First-principles data

Q: What does PBEsol give for a lone copper atom adsorbed on the (311) plane of its own fcc crystal (Cu) (larger supercell (165 sites), unreconstructed surface) (remark: the same calculation in r2SCAN missed its lab check)?
A: The migration energy E_m for motion along [0-11] is 0.35 eV and the migration barrier across [0-11] is 1.00 eV.

Q: What does HSE06 (partly with r2SCAN force constants) + T-matrix and Boltzmann transport give for interstitial Li (Li(i)) in cubic diamond (C) (-1 charge state, 1 × 10²⁰ defects per cm³, at 300 K within the relaxation time approximation, excluding scattering by free carriers) (remark: the same calculation in r2SCAN missed its lab check on dopants that give free carriers; from a small supercell, whose images affect the defect strongly)?
A: The frequency below which phonons carry 50% of the heat is 6.2 THz and the phonon MFP at 50% thermal conductivity accumulation is 1900 nm.